Computed values

monolayer GaS on Cu(110)
functional: r²SCAN+rVV10 with HSE06 band edges
remark: this method failed a lab check: a barrier's change between two contacts, against spectra
electron barrier: 0.518 eV
hole barrier: 2.756 eV

Hf2Si/Si(111), with B segregated at the interface
functional: r²SCAN with HSE06 band edges
remark: this method failed its lab check
electron barrier: 0.50 eV
hole barrier: 0.62 eV